Calculated properties

tetragonal (P4mm) PbTiO3(001) sandwiched between SrO-terminated SrRuO3(001) electrodes under short-circuit conditions, 17 cation planes thick, ending in TiO2, cubic perovskite SrRuO3 strained to fit the film, abrupt single-domain model, with Al in place of all the outermost cations at its top interface, polarized toward the top interface, at the interface that the polarization points toward by r2SCAN+rVV10 (remark: not checked against measurements) -> areal density of contacts between aluminum in the film and strontium in the electrode 26.6 per nm², shortest contact distance between film Al and electrode Sr atoms 3.29 Å, average Al(film)–Sr(electrode) bond length 3.29 Å, areal density of contacts between lead in the film and strontium in the electrode 6.6 per nm², shortest contact distance between film Pb and electrode Sr atoms 3.48 Å, average Pb(film)–Sr(electrode) bond length 3.48 Å